We ran PBEsol on AlCr2ZrC2 (P6_3/mmc) and found that its bulk modulus B is 163 GPa.

When GaAuLa (P6_3/mmc) is calculated with SevenNet-l3i5 (machine-learned potential), the bulk modulus B is 65 GPa.

When GaCu6La2 (P-3m1) is calculated with PET-MAD-S 1.6 (machine-learned potential), the bulk modulus B is 76 GPa.

When ZnSr3S4 (P4/mmm) is calculated with PET-OMat-S+D3(BJ) (machine-learned potential), the bulk modulus B is 54 GPa.

When CuAg4Mo3 (P2/m) is calculated with EAM (force field) (remark: doubtful: it relaxed to a cell whose proportions differ from the given one's by over 8%), the bulk modulus B is 131 GPa.

We ran SevenNet-0 (machine-learned potential) on Zr4InGa (C2/m) (remark: doubtful: it relaxed to a cell whose proportions differ from the given one's by over 8%) and found that its bulk modulus B is 108 GPa.

When zirconium tin carbide MAX phase (P6_3/mmc) is calculated with HSE06, the bulk modulus B is 141 GPa.

When Ti13Fe3 (Amm2) is calculated with MACE-MPA-0 (machine-learned potential), the bulk modulus B is 117 GPa.